Simulation summary

We ran r2SCAN on NiCoTi₂Si₂ [R3m, rhombohedral] (biaxial ε_∥ = +3%, (0001) plane) and found that its volume is 15 Å³/atom.
When C₆H₁₀Cl₄N₄Sn [P1̄, triclinic] is calculated with r2SCAN+D3(BJ), the volume is 13 Å³/atom.
We ran rVV10 on MoSe₂ [C2/m, monoclinic] (pressurized to 1.5 GPa) and found that its volume is 21 Å³/atom.
When Bi2In2Sb2Te9 [C2/m] is calculated with LDA (remark: doubtful: it includes the strain energy of another functional's geometry), the formation energy is -0.2 eV/atom.
We ran DD-RSH-CAM on C₆H₆Cl₂N₂O [P1̄, triclinic] and found that its calculated smallest direct gap is 6.040 eV.
When Ag₂Nb [Immm, orthorhombic] is calculated with WC, the lowest optical phonon at the zone centre (negative if imaginary) is 94.99 cm⁻¹.
When Co₂Ir [P3̄m1, trigonal] (+2.4% (0001) biaxial strain, out-of-plane dimension fixed) is calculated with LDA, the magnetic moment is 0.0 μB/atom.
When TaGaO₄ [Immm, orthorhombic] is calculated with SevenNet-0 (machine-learned potential), the energy relative to the Cmmm order is 24.53 meV/atom.
When AuPd₈Ge₂ [C2/m, monoclinic] (biaxial ε_∥ = +3%, (001) plane) is calculated with vdW-DF, the density of states within about 0.4 eV of the Fermi level is 0.455 states/eV per atom.
When Mn2Sn [P-62m] (no spin) is calculated with MGGAC, the density of states within about 0.2 eV of the Fermi level is 1.358 states/eV per atom.
We ran r2SCAN+rVV10 on β-KrF₂ [P4₂/mnm, tetragonal] (pressurized to 8 GPa) and found that its hole mass (harmonic mean over directions) is 1.435 m_e.
We ran PET-OMAD-S+D3(BJ) (machine-learned potential) on delta-GaSe [P63mc] (+3.6% shear strain between [11-20] and [0001]) and found that its energy relative to the unstrained cell is 1.176 meV/atom and its shear stress is 0.442 GPa.
When Mo₂Hf₃C₂N₃ [R3m, rhombohedral] is calculated with r2SCAN (remark: doubtful: it includes the strain energy of another functional's geometry), the formation energy is -1.1 eV/atom.
When P2O3 [Cmc21] is calculated with HSE06 (remark: doubtful: it relaxed to a cell whose proportions differ from the given one's by over 8%), the formation energy is -1.6 eV/atom. Measurements on P4O6 (monoclinic, P21/m) find a formation enthalpy of -1640 kJ/mol (298 K).
We ran r2SCAN on MoNb₁₀ [C2/m, monoclinic] (pressurized to 6 GPa) and found that its density of states within about 0.4 eV of the Fermi level is 1.215 states/eV per atom.
When AgBr3 [R-3m] is calculated with AM05, the calculated band gap is 0.2 eV.